DFT (r2SCAN) predicts that Ta2Ru6B [Fm-3m] has an incompressibility of 301 GPa.

DFT (r2SCAN) predicts that Zr2GeN [P63/mmc] has a L* of 78, a CIELAB a* of -1, a b* value of -2 and a C* value in CIELAB color space of 2.

r2SCAN+rVV10 gives Ga4Bi3As [R3m] a percentage of solar radiation absorbed by an opaque slab of 56 %, a daylight transmission at 10 nm thickness of 31 %, an energy width ΔE of the hyperbolic window of 0.00 eV and an average interband ε₂ between 800 and 2500 nm of 12.

DFT (r2SCAN) predicts that NbZn13 [C2/m] has a V/N of 15 Å³ per atom.

r2SCAN+U predicts that Ti2O3F [Pnnm] has a bulk/shear modulus ratio of 1.93, a longitudinal elastic wave velocity (v_l) of 9.28 km/s, a shear wave velocity of 5.14 km/s, an average speed of sound of 5.72 km/s, a Debye temperature T_D of 776 K and a glass limit of κ_lat of 2.3 W m⁻¹ K⁻¹.

r2SCAN+rVV10 predicts that C16H15NO [P1] has a CBM effective mass of 2.60 m_0.

DFT (r2SCAN) gives La6Fe13Sn [I4/mcm] a La 5d contribution to N(E_F) in states per eV per La atom of 0.83, a La 4f contribution to N(E_F) in states per eV per La atom of 0.090, a Fe 3d contribution to N(E_F) in states per eV per Fe atom of 0.53, a Sn 5s contribution to N(E_F) in states per eV per Sn atom of 0.036 and a Sn 5p contribution to N(E_F) in states per eV per Sn atom of 0.29.

r2SCAN + spin-orbit coupling predicts that Ag2Ta4O11 [R-3c] has a valence-band spin splitting of 0.00 meV, a valence-band linear Rashba/Dresselhaus spin-splitting coefficient of 0.00 eV Å, a spin-orbit-induced spin splitting in the conduction band of 0.00 meV and a conduction-band spin-splitting coefficient α of 0.00 eV Å.

DFT (r2SCAN) gives Ti7WN8 [Fm-3m] (remark: metallic, and in good metals electrons carry most of the heat) a bulk/shear modulus ratio of 1.63, a longitudinal elastic wave velocity (v_l) of 9.05 km/s, a shear wave velocity of 5.26 km/s, an average speed of sound of 5.84 km/s, a Debye temperature T_D of 819 K and a glass limit of κ_lat of 2.4 W m⁻¹ K⁻¹.

DFT (r2SCAN) predicts that Zr2AlSi3 [Amm2] has an absorption cross section per particle volume (C_abs/V) for a small sphere immersed in water, 400 to 700 nm of 9.6 μm²/μm³ and an absorption cross section per particle volume (C_abs/V) for a small sphere immersed in water, 700 to 1350 nm of 4.9 μm²/μm³.

DFT (r2SCAN) gives W2CrAl [Immm] an incompressibility of 217 GPa.

DFT (r2SCAN) predicts that SrPt3P [Cmcm] has a mean Bader basin volume V_Bader of Sr of 16.1 Å³, a mean Bader basin volume V_Bader of Pt of 20.8 Å³ and a mean Bader basin volume V_Bader of P of 13.6 Å³.

DFT (r2SCAN) predicts that La2MnIn8 [P4/mmm] has a mean atoms-in-molecules (AIM) charge on La of 1.25 e, a mean atoms-in-molecules (AIM) charge on Mn of 0.25 e and a mean atoms-in-molecules (AIM) charge on In of -0.34 e.

DFT (r2SCAN) gives YCuZnAl2 [I4mm] a d_NN(Cu–Zn) of 2.37 Å, a d_NN(Cu–Al) of 2.45 Å and a d_NN(Y–Zn) of 3.08 Å.

r2SCAN shifted to the HSE06 gap predicts that scheelite-type NaErW2O8 [I-4] has a refractive index at 589 nm (E ⊥ c) of 2.08 and a n_c(589 nm) of 2.02.

DFT (r2SCAN) predicts that MnCo2 [C2/m] has a density of states at the Fermi level of 0.55 per eV per atom.

r2SCAN+rVV10 shifted to the HSE06 gap gives Rb2LaYTe4 [P2/m] a refractive index at 589 nm normal to the ab plane of 2.55, a refractive index at 589 nm for light polarized along b of 2.81 and a n_a(589 nm) of 2.82.

DFT (r2SCAN) gives DyCoSn [Pnma] a mean Bader basin volume V_Bader of Dy of 17.7 Å³, a mean Bader basin volume V_Bader of Co of 17.6 Å³ and a mean Bader basin volume V_Bader of Sn of 27.2 Å³.

DFT (r2SCAN) gives IrSb3S6 [P21/m] a r2SCAN gap without SOC of 0.76 eV.

DFT (r2SCAN) predicts that SrCu2O2 [I41/amd] has a m*_DOS (electrons) of 0.45 m_0, a N_c at 300 K of 7.6e+18 cm^-3, a splitting between the lowest and second-lowest conduction bands of 0.01 eV, a hole mass of 1.8 m_0, a density of states effective mass of holes of 3.4 m_0 and a N_v at 300 K of 1.6e+20 cm^-3.

r2SCAN+rVV10 gives Y4InTe3 [Cmmm] a 5s-projected electron count per Te site in the occupied bands of 1.6, an occupied Te 5s band centre relative to E_F of -12.64 eV, a 5p-projected electron count per Te site in the occupied bands of 4.5 and an occupied Te 5p band centre relative to E_F of -4.29 eV.

DFT (r2SCAN) predicts that Ni6GeS2 [I4mm] has a Ni 3d contribution to N(E_F) in states per eV per Ni atom of 0.54, a Ge 4s contribution to N(E_F) in states per eV per Ge atom of 0.012, a Ge 4p contribution to N(E_F) in states per eV per Ge atom of 0.24 and a S 3p contribution to N(E_F) in states per eV per S atom of 0.32.

DFT (r2SCAN) predicts that La6Ru2Zn [C2/m] has a L* of 81, a CIELAB a* of 0.00, a b* value of 0.00 and a C* value in CIELAB color space of 0.00.

r2SCAN+U gives LiCoF6 [P-1] a m*_DOS (electrons) of 16 m_0, a N_c at 300 K of 1.6e+21 cm^-3, a gap to the next-higher conduction band in the same spin channel of 0.01 eV, a hole mass of 9.5 m_0, a density of states effective mass of holes of 13 m_0 and a N_v at 300 K of 1.2e+21 cm^-3.

DFT (r2SCAN) gives CaRuF6 [P312] a magnetic moment per atom of 0.0 μ_B/atom.

DFT (r2SCAN) gives Ca2Pd3GaAl4 [P-4m2] a resistivity × MFP, worst axis of 27.2 ×10⁻¹⁶ Ω m².

r2SCAN+U gives Ni2PtNpO8 [Cmmm] a V/N of 11 Å³ per atom.

DFT (r2SCAN) gives Pd4Au3Pb [I4/mmm] a d_NN(Pd–Au) of 2.80 Å and a d_NN(Pd–Pb) of 2.84 Å.

r2SCAN+rVV10 shifted to the HSE06 gap gives Pb4Bi2S7 [R-3m] a refractive index at 589 nm (E ⊥ c) of 4.67 and a n_c(589 nm) of 4.66.

DFT (r2SCAN) gives TiNiGa [P-6m2] a Ni quadrupolar coupling constant C_Q (absolute value) of 20.9 MHz, a frequency of the uppermost Ni NQR line of 10.5 MHz, an electric field gradient (EFG) V_zz at gallium nuclei of 11.9 ×10²¹ V/m², a gallium electric field gradient (EFG) asymmetry parameter of 0.00, a Ga quadrupolar coupling constant C_Q (absolute value) of 49.3 MHz and a frequency of the uppermost Ga NQR line of 24.6 MHz.

r2SCAN+rVV10 predicts that CuS6Br2 [P-1] has a CBM effective mass of 11.00 m_0.

DFT (r2SCAN) gives MgZr2Au [P4mm] a shear modulus of 43.2 GPa, a Young modulus of 111 GPa, a Poisson's coefficient ν of 0.28, a mass density of 7.94 g/cm³, a modulus of hydrostatic compression of 84.0 GPa and an elastic anisotropy index Aᵁ of 0.96.